Q: What does r2SCAN give for Na2Mg2Si5O13 (#12)?
A: The ρ_calc is 2.84 g/cm^3, the energy relative to the most stable decomposition products is 35 meV/atom and the cohesion energy is 5.88 eV/atom.